Compound; Space group; Theory; Result
YHfIr2Al; I-4m2, no. 119; HSE06; volume per atom 19.6 Å^3/atom
NiCuZnAl; F-43m; PBEsol; lowest zone-center optical phonon frequency (negative if imaginary) 155.9 cm^-1
SrCaS2; P4/mmm; r2SCAN; calculated Eg 2.85 eV
LuHfGe4; Pm, no. 6; mBEEF; density of states N(E) averaged over approximately EF ± 0.2 eV 0.274 states/eV per atom